First-principles data

[optB88-vdW] Hf3ZrPd2 (space group P4mm): DOS near EF (about ±0.2 eV) = 0.714 states/eV per atom
[r2SCAN] UBN(100) surface (space group Cmcm, no. 63), 5.3 Å film: DOS near EF (about ±0.2 eV) = 1.428 states/eV per atom
[r2SCAN] MgScGa(001) surface (space group Pnma, no. 62), 12.5 Å film: DOS near EF (about ±0.2 eV) = 0.798 states/eV per atom
[LDA] W3RuIr2(101) surface (space group P4/mmm, no. 123), 10.7 Å film: DOS near EF (about ±0.2 eV) = 0.863 states/eV per atom
[rev-vdW-DF2] Mg3Pd4Al2 (space group P-3m1, no. 164): DOS near EF (about ±0.2 eV) = 0.374 states/eV per atom
[PBEsol] BaZrIr(100) surface (space group P4/nmm, no. 129), 11.7 Å film: DOS near EF (about ±0.2 eV) = 1.180 states/eV per atom
[HSE03] Zr2Co2Au(100) surface (space group P4/mbm, no. 127), 10.3 Å film: DOS near EF (about ±0.2 eV) = 0.881 states/eV per atom
[LDA] V2MnPd8(001) surface (space group C2/m, no. 12), 11.7 Å film: DOS near EF (about ±0.2 eV) = 1.161 states/eV per atom, electron spin polarization in an energy window around EF = 36.05 %, maximum spin magnetic moment on a single atom = 3.989 μ_B
[r2SCAN] MoNiAu2(110) surface (space group P4mm, no. 99), 3.9 Å film: DOS near EF (about ±0.2 eV) = 0.697 states/eV per atom
[r²SCAN-L] Zr3Mn2Zn (space group P4/mmm): DOS near EF (about ±0.2 eV) = 0.924 states/eV per atom
[r2SCAN] HfAu2Al (space group P63/mmc), (10-10) surface, 11.4 Å film (remark: doubtful): DOS near EF (about ±0.2 eV) = 0.451 states/eV per atom
[HSE06] Hf3ZrC2N2 (space group R3m), (11-20) surface, 6.5 Å film: DOS near EF (about ±0.2 eV) = 0.382 states/eV per atom
[PBEsol] HfZrGa2(110) surface (space group I41md, no. 109), 4.1 Å film: DOS near EF (about ±0.2 eV) = 1.092 states/eV per atom
[r²SCAN+SOC] Pt2Pd3Cu (space group P4/mmm), (110) surface, 3.9 Å film (remark: doubtful): DOS near EF (about ±0.2 eV) = 1.278 states/eV per atom
[PBEsol] HfCoNiIn(110) surface (space group F-43m, no. 216), 6.6 Å film: DOS near EF (about ±0.2 eV) = 0.739 states/eV per atom, maximum spin magnetic moment on a single atom = 0.000 μ_B
[r²SCAN+SOC] Ti4W (space group P21/m, no. 11): DOS near EF (about ±0.2 eV) = 1.234 states/eV per atom